DFT results

GeN2O8Sr in C2/m | r²SCAN | effective mass of electrons: 0.66 m₀
AlAs4In2Sc in R3m | r²SCAN (remark: doubtful) | effective mass of electrons: 0.43 m₀
Ba3Lu2Se6 in I4/mmm | r2SCAN-L | effective mass of electrons: 0.86 m₀
Al2Ga2LuN5 in R3m | r²SCAN | effective mass of electrons: 0.25 m₀
ordered InSe0.5S0.5 in Pmn21 | r²SCAN | effective mass of electrons: 0.32 m₀
Ba2OSb2Zn2 in P63/mmc | r²SCAN | effective mass of electrons: 0.27 m₀
KLiO in I4/mmm | r2SCAN+rVV10 | effective mass of electrons: 0.52 m₀
NaZnCdGaO4 in I-4 | r²SCAN | effective mass of electrons: 0.25 m₀
Au2InSScSe3 in P1 | r2SCAN+SOC | effective mass of electrons: 0.57 m₀
Ca2MgS3 in Immm | GGA-PBEsol (remark: doubtful) | effective mass of electrons: 0.42 m₀
BiO6Pb2Y in C2/m | r²SCAN | effective mass of electrons: 0.52 m₀
AgCd2InS4 in I-42m | LDA | effective mass of electrons: 0.07 m₀
Na3Po2Se2Ta in Fmm2 | GGA-PBEsol | effective mass of electrons: 0.78 m₀
Ga2In2S2SeTe in Cm | r2SCAN+D3(BJ) | effective mass of electrons: 0.19 m₀
AgGa5S4Se4 in P-42m | GGA-PBEsol | effective mass of electrons: 0.16 m₀
CsRbTe in P42/mmc | rSCAN | effective mass of electrons: 0.32 m₀
F2PtS6 in C2/m | r2SCAN+rVV10 | effective mass of electrons: 1.10 m₀
ordered Ba0.8Ca0.2Se in R-3m | r²SCAN | effective mass of electrons: 0.42 m₀
Pb4S5Zn in I-4m2 | PBEsol+U | effective mass of electrons: 0.56 m₀
Br2IIn in C2/m | r2SCAN+rVV10 | effective mass of electrons: 0.41 m₀
LiCa2AsO in P4/mmm | TASK | effective mass of electrons: 0.28 m₀
Bi2S3Sb2Se3 in R3m | r2SCAN+D3(BJ) | effective mass of electrons: 0.22 m₀
AsNbO6Sn in P312 | GGA-PBEsol | effective mass of electrons: 0.92 m₀
AlInS3Se3Zn3 in P1 | r2SCAN+D4 | effective mass of electrons: 0.21 m₀
F8Li5Lu in I-4m2 | GGA-PBEsol | effective mass of electrons: 0.72 m₀
S2SnSr in R-3m | GLLB-SC | effective mass of electrons: 0.33 m₀
Al4As4MgSe in R3m | LDA | effective mass of electrons: 0.34 m₀
Cd2STe3Zn2 in P3m1 | HLE16 | effective mass of electrons: 0.20 m₀
Ba2SSe3Sr2 in Pmmm | r²SCAN (remark: doubtful) | effective mass of electrons: 0.42 m₀
As4HgMg4Zn3 in P1 | r²SCAN | effective mass of electrons: 0.20 m₀
Mg2Se4TeZn3 in R3m | r²SCAN | effective mass of electrons: 0.15 m₀
AlAuMg2Te4 in I-42m | r²SCAN | effective mass of electrons: 0.15 m₀